MACE-MPA-0 (machine-learned potential) gives LaZrZn6 (P-6m2, #187) an arithmetic mean of the Voigt and Reuss shear moduli of 21.45 GPa, an E_VRH of 58.22 GPa, a single-crystal elastic constant C11 of 86.86 GPa, a single-crystal elastic constant C12 of 61.91 GPa, a single-crystal elastic constant C13 of 48.25 GPa and a single-crystal elastic constant C33 of 123.8 GPa.

PBEsol predicts that Na8Se3O (Pm-3m) has an arithmetic mean of the Voigt and Reuss shear moduli of 13.48 GPa, an E_VRH of 34.80 GPa, a maximum zone-centre vibrational frequency of the computational cell of 256.0 1/cm, a polycrystalline Poisson's ratio ν (Hill average) of 0.291, a longitudinal wave velocity of the polycrystalline aggregate of 4.150 km s⁻¹ and a transverse wave speed cT in a polycrystalline solid of 2.253 km s⁻¹.

PET-OMat-S (machine-learned potential) gives V2S5 (C2/c, #15) an arithmetic mean of the Voigt and Reuss shear moduli of 41.57 GPa, an E_VRH of 102.2 GPa, a polycrystalline Poisson's ratio ν (Hill average) of 0.229, a longitudinal wave velocity of the polycrystalline aggregate of 5.875 km s⁻¹, a transverse wave speed cT in a polycrystalline solid of 3.482 km s⁻¹ and a Debye temperature ΘD from the average sound velocity of 437.0 K.

MACE-MPA-0 (machine-learned potential) predicts that MgIrAgAl (F-43m, #216) has an arithmetic mean of the Voigt and Reuss shear moduli of 42.38 GPa, an E_VRH of 114.5 GPa, a single-crystal elastic constant C11 of 157.5 GPa, a single-crystal elastic constant C12 of 112.5 GPa, a single-crystal elastic constant C44 of 64.69 GPa and a polycrystalline Poisson's ratio ν (Hill average) of 0.350.

MACE-MPA-0 (machine-learned potential) predicts that YNi4Ge (Cmmm, #65) has an arithmetic mean of the Voigt and Reuss shear moduli of 68.43 GPa, an E_VRH of 178.0 GPa, a polycrystalline Poisson's ratio ν (Hill average) of 0.301, a longitudinal wave velocity of the polycrystalline aggregate of 5.562 km s⁻¹, a transverse wave speed cT in a polycrystalline solid of 2.969 km s⁻¹ and a Debye temperature ΘD from the average sound velocity of 408.4 K.

rVV10 gives ordered Ta1.5Nb1.5S2 (Amm2, #38) an arithmetic mean of the Voigt and Reuss shear moduli of 50.39 GPa, an E_VRH of 124.6 GPa, a maximum zone-centre vibrational frequency of the computational cell of 320.1 1/cm, a formation energy referenced to the I4/mmm phases of Nb3S2 and Ta3S2 of 8.637 meV/atom and a polycrystalline Poisson's ratio ν (Hill average) of 0.236.

PET-MAD-S 1.6 (machine-learned potential) gives ordered In0.5Ga0.5As0.25Sb0.75 (P3m1, #156) an arithmetic mean of the Voigt and Reuss shear moduli of 24.56 GPa, an E_VRH of 62.83 GPa, a single-crystal elastic constant C11 of 80.04 GPa, a single-crystal elastic constant C12 of 31.85 GPa, a single-crystal elastic constant C13 of 25.38 GPa and a single-crystal elastic constant C33 of 102.2 GPa.

r2SCAN gives BaSrFe2N6 (Fm-3m) (remark: doubtful) an arithmetic mean of the Voigt and Reuss shear moduli of 77.08 GPa, an E_VRH of 192.7 GPa, a single-crystal elastic constant C11 of 238.2 GPa, a single-crystal elastic constant C12 of 73.71 GPa, a single-crystal elastic constant C44 of 73.81 GPa and a polycrystalline Poisson's ratio ν (Hill average) of 0.250.

rigid-ion Morse (force field) gives ordered Mg0.75Zn0.25GeO3 (C2, #5) an arithmetic mean of the Voigt and Reuss shear moduli of 42.81 GPa, an E_VRH of 104.3 GPa, a maximum zone-centre vibrational frequency of the computational cell of 919.1 1/cm, a polycrystalline Poisson's ratio ν (Hill average) of 0.218, a longitudinal wave velocity of the polycrystalline aggregate of 5.131 km s⁻¹ and a transverse wave speed cT in a polycrystalline solid of 3.083 km s⁻¹.

LDA gives Cs2TeO4 (I-42m) an arithmetic mean of the Voigt and Reuss shear moduli of 1.19 GPa, an E_VRH of 3.49 GPa, a single-crystal elastic constant C11 of 26.20 GPa, a single-crystal elastic constant C12 of 20.36 GPa and a single-crystal elastic constant C13 of 15.75 GPa.

PET-MAD-S 1.6 (machine-learned potential) predicts that Cs2Na2PoTe (Imma) has an arithmetic mean of the Voigt and Reuss shear moduli of 7.40 GPa, an E_VRH of 18.98 GPa, a maximum zone-centre vibrational frequency of the computational cell of 179.2 1/cm, a formation energy referenced to the P4/nmm phases of CsNaPo and CsNaTe of 0.274 meV/atom, a polycrystalline Poisson's ratio ν (Hill average) of 0.283 and a longitudinal wave velocity of the polycrystalline aggregate of 2.370 km s⁻¹.

PBEsol gives In2C3N6 (C2/m, #12) an arithmetic mean of the Voigt and Reuss shear moduli of 32.31 GPa, an E_VRH of 87.23 GPa, a polycrystalline Poisson's ratio ν (Hill average) of 0.350, a longitudinal wave velocity of the polycrystalline aggregate of 5.520 km s⁻¹ and a transverse wave speed cT in a polycrystalline solid of 2.653 km s⁻¹.

PBEsol gives Hg3Se2Te (Pmm2, #25) an arithmetic mean of the Voigt and Reuss shear moduli of 13.78 GPa, an E_VRH of 37.72 GPa, a polycrystalline Poisson's ratio ν (Hill average) of 0.368, a longitudinal wave velocity of the polycrystalline aggregate of 2.872 km s⁻¹, a transverse wave speed cT in a polycrystalline solid of 1.312 km s⁻¹ and a Debye temperature ΘD from the average sound velocity of 140.6 K.

PET-OMat-S+D3(BJ) (machine-learned potential) predicts that Be2Cd2HgS5 (R3m, #160) has an arithmetic mean of the Voigt and Reuss shear moduli of 21.35 GPa, an E_VRH of 57.75 GPa, a single-crystal elastic constant C11 of 85.63 GPa, a single-crystal elastic constant C12 of 44.06 GPa, a single-crystal elastic constant C13 of 48.41 GPa and a single-crystal elastic constant C33 of 159.5 GPa.

MACE-MPA-0 (machine-learned potential) gives MnMg3Se4 (P-42m, #111) an arithmetic mean of the Voigt and Reuss shear moduli of 16.28 GPa, an E_VRH of 43.83 GPa, a maximum zone-centre vibrational frequency of the computational cell of 300.1 1/cm, a polycrystalline Poisson's ratio ν (Hill average) of 0.346, a longitudinal wave velocity of the polycrystalline aggregate of 4.492 km s⁻¹ and a transverse wave speed cT in a polycrystalline solid of 2.180 km s⁻¹.

r2SCAN gives In2S3 (C2/m, #12) an arithmetic mean of the Voigt and Reuss shear moduli of 30.57 GPa, an E_VRH of 75.83 GPa, a polycrystalline Poisson's ratio ν (Hill average) of 0.240, a longitudinal wave velocity of the polycrystalline aggregate of 4.380 km s⁻¹ and a transverse wave speed cT in a polycrystalline solid of 2.561 km s⁻¹.